First-principles data

Calculations on a Sb atom occupying a P lattice site (4-fold site) in a sheet of PTaC2 (1 of 8 replaced) with RPBE (remark: doubtful) yield a work function of 5.34 eV. Calculations on a (010) slab of monoclinic hafnium dioxide (space group P2_1/c, monoclinic) (10.3 Å slab) with DFT (PBEsol) yield an E_vac − E_VBM of 3.63 eV. Calculations on the (100) surface of CeMn2Ge2 (space group I4/mmm) (3.9 Å film) with PET-OMat-S (machine-learned potential) yield a surface energy γ of 1.47 J/m^2. With DFT (PBEsol), we obtain for a (001) slab of cubic nickel (space group Fm-3m, cubic) (6.9 Å slab) a work function of 5.02 eV. In the lab, it shows a work function of 5.22 eV ((001) face). With DFT (PBE), we obtain for a (10-10) slab of α-ditantalum carbide (space group P-3m1, trigonal) (16.1 Å slab) (remark: doubtful: it includes the strain energy of another functional's geometry) a surface energy γ of 3.64 J/m^2. With PET-MAD-S 1.6 (machine-learned potential), we obtain for monoclinic WMo2NbTe8 (space group Pm, monoclinic) (remark: doubtful: it includes the strain energy of another functional's geometry) a mixing energy relative to NbW3Te8 and NbMo3Te8 in the Pm structure of 1.104 meV per atom. Calculations on orthorhombic Sn2SiGeO8 (space group Immm, orthorhombic) with rVV10 yield an average volume per atom of 10.8 Å³ per atom. Calculations on rhombohedral InSc2YN4 (space group R3m, rhombohedral) ((0001) biaxial strain, ε∥ = -2.4%) with DFT-LDA yield a calculated largest eigenvalue gap in the neighborhood of the Fermi level of 0.438 eV and a calculated HOMO-LUMO gap of 0.438 eV.